First-principles data

TiNbMn2 in Fm-3m / r2SCAN / B0 185 GPa